Simulation summary

the gas-phase dissociative electron attachment e⁻ + TaCl4(acac) → TaCl3(acac)⁻ + Cl, acac: acetylacetonato by PBE0-D3(BJ)//ωB97X-D3(BJ) (remark: not checked against measurements) -> reaction threshold energy from thermochemistry at 0 K 2.05 eV
O at the Cu(111)/bilayer graphene coincidence interface, most stable interstitial site, one solute atom per 0.66 nm², matched at 12:13 surface cells, rotated by 16.1°, graphene strained by -1.5% and -1.5% by r²SCAN+rVV10 (remark: not checked against measurements; an idealized interface, with no sites tried inside the graphene) -> solute binding energy relative to an interstitial site in bulk Cu, negative if bound -1.73 eV
Si(001)-(2×1) surface terminated with hydrogen except at the reaction site, band of the antisymmetric Si-H stretch of SiH2 bonded to Ge and Si (one mode per cell) at the reacting site after the step Si2H6(g) → Si2H5* + H* (at the two atoms of one dimer (bare Si and bare Ge)), 2.4 nm² supercell by DFT (PBEsol) (remark: the product may have lower forms) -> harmonic vibrational frequency 2132 cm⁻¹
silylation channel of the gas-phase NbF₅ + SiHCl₃ reaction leading to Nb(SiCl₃)F₄ + HF by PW6B95-D3(BJ)//ωB97X-D3(BJ) (remark: not checked against measurements) -> activation enthalpy ΔH‡ at 298 K for the singlet pathway from isolated reactants 159.2 kJ mol⁻¹
gaseous SiOBr, name: bromooxosilicon by ωB97X-D3(BJ) -> Hirshfeld charge on Si 0.45 e, Hirshfeld charge on O -0.41 e, Hirshfeld charge on Br -0.04 e, Hirshfeld spin on Si 0.59, Hirshfeld spin on O 0.20, Hirshfeld spin on Br 0.21
rock salt Al0.75Sc0.25N with Ti on 18.8% of the cation sites and compensating vacancies on 6.25% of the cation sites, stress-free, one quasi-random Al24Sc12Ti9N48 cell by r2SCAN meta-GGA (remark: not checked against measurements) -> a 4.221 Å
4H-silicon carbide (No. 186), yttrium on the silicon site, 4H polytype, charge 0, spin 1/2, on the quasi-cubic site of Si, about Cs symmetry, nucleus: C with 4 Si at 1.91 to 1.95 Å and 1 Y at 2.91 Å, 3.2 Å from the atom with the most spin by DD-PBE0 on HSE06 geometries -> A_iso(¹³C) 0.76 MHz, anisotropic ¹³C HFC A_aniso (A∥ = A_iso + 2A_aniso) 3.24 MHz, integrated spin magnetization in the atom's Voronoi volume 0.029 electrons
the reaction Mo((CH3)3CN)2(N(CH3)2)2* → Mo((CH3)3CN)2(CH3NCH2)(N(CH3)2)* + H* on Mo(110) by RPBE//rev-vdW-DF2 (remark: this method puts whole depositions too far uphill) -> reaction energy relative to isolated adsorbed species, without coadsorbate interactions -1.12 eV